First-principles data

Crystal	Space group	Case	Method	Remark	Result
trigonal SrBiSbO6	P312	-	PBEsol+D3(BJ)	-	average volume per atom 15.3 Å³ per atom
rhombohedral HfTaC2	R-3m	-	GGA-PBEsol	-	average volume per atom 11.5 Å³ per atom
BiSbSeTe2	C2/m	sheet, 2 layers	PET-MAD-S 1.6+D3(BJ) (machine-learned potential)	-	energy of cleavage 0.35 J/m2
WSeTe	-	freestanding sheet	HSE06	-	calculated width of the largest electronic gap close to E_F 1.958 eV; calculated energy of the lowest unoccupied state relative to the highest occupied state 1.958 eV
tetragonal Cu2As	P4/nmm	N_i^{×} defect, Cu-rich environment, 24 atoms per supercell	GGA-PBE	doubtful: it includes the strain energy of another functional's geometry	energy of formation 2.95 eV
triclinic SnGe3Si8	P1	-	LDA	-	calculated energy of the lowest unoccupied state relative to the highest occupied state 0.144 eV
tetragonal MnFe2Co	P4mm	(110)-oriented surface, 5.9 Å thin film	r²SCAN	-	density of states within about 0.2 eV of the Fermi energy 0.763 states/eV per atom; spin polarization near E_F -55.35 %; largest local magnetic moment (spin contribution) 3.550 μB
V2H	I41/amd	neutral H vacancy, 24-atom cell	GGA-PBE	-	density of states within about 0.4 eV of the Fermi energy 0.778 states/eV per atom